Calculated properties

Task: estimate the DFT-HSE06 result for trigonal KCaYBr6 (space group P-31c).
Answer: computed minimum vertical gap between the valence and conduction bands 5.71 eV, computed band-gap energy (incl. SOC) 5.54 eV and computed minimum vertical band gap in the presence of SOC 5.64 eV

Task: estimate the DFT-r2SCAN result for Th3PbC2 (space group P63/mmc).
Answer: N(EF) with SOC 0.46 per eV per atom

Q: What does DFT-HSE06 give for triclinic SmCo(SeO3)2Cl (space group P-1) (remark: 4f moments left out)?
A: The magnitude of the largest Co magnetic moment within atomic spheres is 2.62 Bohr magnetons.

Task: estimate the DFT-r2SCAN result for rhombohedral Rb3Tl3GeO8 (space group R-3m).
Answer: V/N 16.7 Å^3/atom